Simulation summary

We ran v2-sregTM on a (311)-oriented surface of Pd3In [Pm-3m, #221] (film 7.2 angstroms in thickness) and found that its density of states within about 0.2 eV of the Fermi level is 0.773 states/eV per atom. We ran r2SCAN+rVV10 on Ni incorporated on the Ir sublattice in FeIr4Co3 [C2/m, #12] (on 1 of 16 sublattice sites) (remark: doubtful: it includes the strain energy of another functional's geometry) and found that its substitution energy is -0.3 eV.